Computed values

[r2SCAN] Zn2NiO4 (P4122, tetragonal): volume = 10 A^3/atom
[r2SCAN] rhodium silicide (P21/c, monoclinic): theoretical density = 7.96 g/cm³, energy above the convex hull of competing phases = 49 meV/atom, cohesive energy = 5.84 eV per atom, total DOS at the Fermi energy = 0.10 per eV per atom [experimental value: RhSi (B20, P213): density = 8.5 g/cm³ (X-ray density)]
[r2SCAN+rVV10] Ag2Ga2Te3S (C2): theoretical density = 5.79 g/cm³, energy above the convex hull of competing phases = 20 meV/atom, cohesive energy = 3.24 eV per atom
[r2SCAN] LaIrSi (P213, cubic): net magnetic moment μ = 0.0 μB/atom
[r2SCAN] Ba2Mg2Zn2B3As4N3 (P321, trigonal): shear modulus μ = 41 GPa, modulus of elasticity in tension = 97 GPa
[r2SCAN] ScHfVSiO8(100) surface (I-4m2, tetragonal): surface energy per unit area = 0.9 J/m²
[the RPA on the rivals' mixture (on r2SCAN's orbitals)] Pt8Al (I4/mmm, tetragonal): ΔE_RPA relative to the competing phase mixture = -33 meV/atom
[r2SCAN+rVV10] LiGaAlSbO6 (Pna21): heat of formation = -2.3 eV per atom
[r2SCAN] MnIr3 (P63/mmc, hexagonal): theoretical density = 18.87 g/cm³, energy above the convex hull of competing phases = 53 meV/atom, cohesive energy = 6.33 eV per atom, total DOS at the Fermi energy = 0.95 per eV per atom
[r2SCAN+rVV10] KY2CuS4 (Cmcm, orthorhombic): theoretical density = 3.79 g/cm³, energy above the convex hull of competing phases = -23 meV/atom, cohesive energy = 5.20 eV per atom
[r2SCAN] La31SnO32Se8S16 (Pmm2, orthorhombic): theoretical density = 5.60 g/cm³, energy above the convex hull of competing phases = 26 meV/atom
[r2SCAN] NaAg3Hg2Ge2S8 (P-4, tetragonal): net magnetic moment μ = 0.0 μB/atom
[r2SCAN] Ni4GeSi (Pmn21, orthorhombic): theoretical density = 8.35 g/cm³, energy above the convex hull of competing phases = 18 meV/atom, cohesive energy = 4.91 eV per atom, total DOS at the Fermi energy = 0.48 per eV per atom
[r2SCAN+rVV10] zinc metasilicate (Pnma, orthorhombic): net magnetic moment μ = 0.0 μB/atom
[r2SCAN+rVV10] Zn2BeTe3 (Imm2, orthorhombic): volume = 26 A^3/atom
[PBEsol] Cs2MgAu9 (Pmm2): net magnetic moment μ = 0.0 μB/atom